{"formula": "ordered Ge₀.₅Si₄.₅C", "sg": "Pmm2, No. 25", "xc": "PET-MAD-S 1.6 (machine-learned potential)", "formation energy [eV atom⁻¹]": 0.19}
{"formula": "LuZr₄", "sg": "I4/m, No. 87", "xc": "HSE06", "formation energy [eV atom⁻¹]": 0.13}
{"formula": "GeSeSnTe", "sg": "P2₁/m, No. 11", "xc": "LDA", "formation energy [eV atom⁻¹]": -0.16}
{"formula": "Al₃N₄Ti", "sg": "Pm3̄m, No. 221", "xc": "r²SCAN", "formation energy [eV atom⁻¹]": -1.47}
{"formula": "Ag₅Hf", "sg": "P4/mmm, No. 123", "xc": "PET-OMat-S (machine-learned potential)", "formation energy [eV atom⁻¹]": 0.01}
{"formula": "CdZn₂Zr", "sg": "F4̄3m, No. 216", "xc": "PET-OMAD-S (machine-learned potential)", "formation energy [eV atom⁻¹]": -0.07}
{"formula": "CaHNSr", "sg": "R3m, No. 160", "xc": "PBEsol+D3(BJ)", "formation energy [eV atom⁻¹]": -0.86}
{"formula": "CuIn₃P₂Se₂", "sg": "P4̄m2, No. 115", "xc": "r²SCAN", "formation energy [eV atom⁻¹]": -0.46}
{"formula": "Nb₂TaW₃", "sg": "P4/mmm, No. 123", "xc": "TPSS", "formation energy [eV atom⁻¹]": -0.07}
{"formula": "AsCaMgSbSr", "sg": "Cmc2₁, No. 36", "xc": "LDA", "remark": "doubtful: it includes the strain energy of another functional's geometry", "formation energy [eV atom⁻¹]": -1.11}
{"formula": "AgAuI₂", "sg": "P6₃/mmc, No. 194", "xc": "MS2", "remark": "doubtful: it includes the strain energy of another functional's geometry", "formation energy [eV atom⁻¹]": -0.03}
{"formula": "hafnium disilicide", "sg": "P6₂22, No. 180", "xc": "PET-MAD-S 1.6 (machine-learned potential)", "formation energy [eV atom⁻¹]": -0.46}
{"formula": "MoNbRhTa", "sg": "F4̄3m, No. 216", "xc": "r²SCAN", "formation energy [eV atom⁻¹]": -0.28}
{"formula": "I₆PbTlY", "sg": "P312, No. 149", "xc": "BLYP", "formation energy [eV atom⁻¹]": -1.25}
{"formula": "Co₂Si₃V", "sg": "P4̄m2, No. 115", "xc": "r²SCAN", "formation energy [eV atom⁻¹]": -0.43}
{"formula": "AuSTe₂", "sg": "Cm, No. 8", "xc": "r²SCAN+SOC", "formation energy [eV atom⁻¹]": 0.02}